Calculated properties

crystal	system	functional	shortest Mn-Al distance [Å]	shortest Mn-Ni distance [Å]	Bader charge of the Mn solute [e]	expansion normal to the boundary, relative to the clean one [Å]	magnetic moment of the Mn solute [μB]
substitutional Mn on Ni sites at the Σ3 (112)[1-10] STGB in CsCl-structured NiAl	4.98 solute atoms/nm²	DFT-r2SCAN	2.44	2.80	-0.92	0.12	2.99